DFT results

According to r2SCAN+rVV10, lead scandium aluminum selenide (Pb₂ScAlSe₅) in Cmc2₁ has a mean atomic volume of 25.6 Å^3/atom.
According to r²SCAN, potassium barium plutonium oxide (KBa₂PuO₆) in P2₁/c has a computed bandgap of 2.29 eV.
At the r²SCAN level, Rb₂CaSi₄O₁₀ in P1̄ shows a formation enthalpy of -2.96 eV per atom.
At the r2SCAN+rVV10 level, TaSiSe in P4/nmm shows a CIELAB lightness of 67, a CIELAB a* of 4, a CIELAB b* of -4 and a C* (CIELAB color) of 6.
At the r²SCAN level, Nb14MoGa in P4/mmm shows a mean atomic volume of 17.7 Å^3/atom.
According to r²SCAN, intermetallic Mn₂PtCu in I4̄m2 has a formation enthalpy of -0.45 eV per atom.
According to r2SCAN+rVV10, cesium lanthanum plutonium sulfide (Cs₄La₃PuS₈) in R3̄m has a Pu-projected spin moment magnitude from a calculation with spin-orbit coupling of 4.58 μB and a total ms (with SOC) of 4.85 μB per formula unit.
According to r2SCAN+rVV10, C₁₄H₈ClCrHgNO₃ in P2₁ has a Vzz(N) of -8.64 ×10²¹ V/m², an asymmetry parameter of the electric field gradient at N of 0.22, a N quadrupolar coupling constant CQ (absolute value) of 4.27 MHz, a highest ν_NQR(N) of 3.44 MHz, a Vzz(Cr) of 3.54 ×10²¹ V/m² and an asymmetry parameter of the electric field gradient at Cr of 0.05.